Calculated properties

Cs₂MgZnSb₂ in Ibam | r²SCAN+rVV10 | formation energy: -0.6 eV/atom
La₈Zn₂Ga in C2/m | r²SCAN | width of hyperbolic range: 0.00 eV | mean interband ε2 from 800 to 2500 nm: 56
Ti2FeB2 in Cmmm | r²SCAN | shear modulus: 157 GPa | Young's modulus: 365 GPa | Poisson ratio: 0.16 | density: 5.51 g/cm³ | hydrostatic bulk modulus: 180 GPa | universal anisotropy index: 0.31
CrPd₁₂Ga₃ in P4/mmm | r²SCAN | states at the Fermi level: 0.79 per eV per atom
Ba2CaUS6 in P21/c | r²SCAN+rVV10 | field gradient Vzz (Ba): -4.34 ×10²¹ V/m² | field gradient's asymmetry (Ba): 0.38 | quadrupole coupling size (Ba): 24.8 MHz | highest NQR line (Ba): 12.7 MHz | field gradient Vzz (Ca): 0.45 ×10²¹ V/m² | field gradient's asymmetry (Ca): 0.69
C₈H₁₂O₂ in P2₁ | r²SCAN+rVV10 | calculated least direct gap: 3.43 eV
YSc₂SnN in P4/mmm | r²SCAN | permittivity at 633 nm (ε1): 0.22 | permittivity at 633 nm (ε2): 8.3
Hf₆ZnAl₂ in P6̄2m | r²SCAN | states at Fermi level with spin-orbit coupling: 0.78 per eV per atom | cohesive energy with spin-orbit coupling: 5.24 eV/atom
Ni₃Ir in Pnma | r²SCAN | states at Fermi level with spin-orbit coupling: 1.02 per eV per atom | cohesive energy with spin-orbit coupling: 5.02 eV/atom
Sc₄Cu₂AuZn in R3̄m | r²SCAN | permittivity at 633 nm (ε1): -1.9 | permittivity at 633 nm (ε2): 8.6
ScZr₃Ni₂ in Pmc2₁ | r²SCAN | electrons per atom (filled shells, Sc 3d): 1.8 | band centre from the Fermi level (filled shells, Sc 3d): -1.69 eV | electrons per atom (filled shells, Zr 4d): 3.2 | band centre from the Fermi level (filled shells, Zr 4d): -1.87 eV | electrons per atom (filled shells, Ni 3d): 8.8 | band centre from the Fermi level (filled shells, Ni 3d): -2.49 eV
AcAl₃(BO₃)₄ in R32 | r²SCAN shifted to the HSE06 gap | refractive index at long wavelengths: 1.73 | electronic permittivity: 3.01 | refractive index at 589 nm: 1.75 | birefringence at long wavelengths: 0.055 | birefringence at 589 nm: 0.057 | Abbe number: 79